Computed values

Within HSE06 ΔSCF on r2SCAN+rVV10 geometries, a surface Ti atom (bonded to 5 O, and to Cl of the adsorbate; 0.8 Å below the adsorbate-free surface's top heavy atom; one of 2 alike) beside reacted SiCl4 (split into Cl3Si (on O and Ti) and Cl (on Ti)) on clean anatase-TiO2(101) slab (coverage 0.86 per nm²) (remark: its lab check passed, but had no case like this; its calibration, in a metal, may not carry over; other products may be lower; less sure for a transition metal in a compound) is found to have a binding energy Eb of the titanium 2p3/2 level with respect to the vacuum level of the surface without adsorbates (calibrated to one measured line) of 463.46 eV.